Calculated properties

According to HSE06 on r²SCAN geometries, an O atom (bonded to 2 In and 1 Ga at 1.82 to 2.15 Å) in amorphous InGaZnO4 with a low mass density of 4.75 g cm⁻³ (melt-quench model no. 4, without defects) (remark: such values missed their lab check; a learned potential made the glass) has a ¹⁷O quadrupole coupling constant (C_Q) of 5.15 MHz.